Calculated properties

[mBEEF] tetragonal RaTe₃ in No. 113: calculated band gap = 1.28 eV
[PBEsol] thortveitite-type In₂Ge₂O₇ in No. 12 (remark: doubtful: the result may have an error that comes from the set-up or the analysis): wavenumber of the lowest-lying optical phonon at the Brillouin zone centre (negative if imaginary) = -65.98 1/cm
[r2SCAN+SOC] PbSi3C6 in Cm, at 10 GPa: calculated band gap = 0.00 eV
[SevenNet-0 (machine-learned potential)] Mg3Sc4Cu in P4/mmm (remark: doubtful: it relaxed to a cell whose proportions differ from the given one's by over 8%): elastic tensor component C44 = 24.84 GPa, Poisson's ratio (Hill) = 0.381, polycrystalline longitudinal sound velocity = 5.200 km/s, polycrystalline transverse sound velocity = 2.279 km/s, Debye temperature derived from elastic moduli = 274.7 K
[vdW-DF3-opt1] BiSBr in P3m1: wavenumber of the lowest-lying optical phonon at the Brillouin zone centre (negative if imaginary) = 77.58 1/cm
[MACE-MPA-0 (machine-learned potential)] B2 AuMg, under biaxial strain of +1.5% in the (001) plane: strain-induced change in total energy = 1.582 meV atom⁻¹, avg. in-plane stress (+ = tension) = 0.940 GPa
[PBEsol] tetragonal Ta₂W₂Mo in No. 107, +1% uniaxial deformation along [100]: calculated band gap = 0.00 eV
[PET-OMAD-S (machine-learned potential)] B2 YRh: bulk modulus = 110 GPa
[SevenNet-l3i5 (machine-learned potential)] VPd2Pt in P4/mmm: wavenumber of the lowest-lying optical phonon at the Brillouin zone centre (negative if imaginary) = 58.03 1/cm
[r2SCAN+D3(BJ)-ATM] monoclinic K₂Li₂TiSe₄ in No. 12: atomic volume = 22.7 Å³/atom
[PBEsol] tetragonal ScFeGa₅ in No. 123: atomic volume = 15.6 Å³/atom
[PBEsol] orthorhombic ordered Mg₀.₂₅Cd₀.₇₅Se₀.₂₅Te₀.₇₅ in No. 25 (remark: doubtful): ε(0) = 10.7
[PBEsol+DMFT] tetragonal WRuAl in No. 107: highest long-lived on-site d-electron moment in the paramagnetic (PM) phase = 0.035 μ_B, largest instantaneous d-shell moment m_inst = 1.463 μ_B, quasiparticle mass renormalization = 1.052
[PET-MAD-S 1.6+D3(BJ) (machine-learned potential)] trigonal AsSeCl in No. 156, under 2 GPa pressure: wavenumber of the lowest-lying optical phonon at the Brillouin zone centre (negative if imaginary) = 109.6 1/cm
[LAK] BaCaLa2Ir in P4/mmm: calculated band gap = 0.00 eV
[LAK] Heusler MnCo₂Si, biaxially strained by +1% in the (001) plane, cell otherwise fixed: density of states within about 0.2 eV of the Fermi energy = 0.285 states/eV per atom, average v_F = 5.771 10⁵ m/s, spin polarization around the Fermi energy = 81.82 %, largest local magnetic moment (spin contribution) = 3.235 μ_B; vs experiment: unstrained MnCo2Si (Heusler, Fm-3m): ordered moment 3.57 μB (for Mn)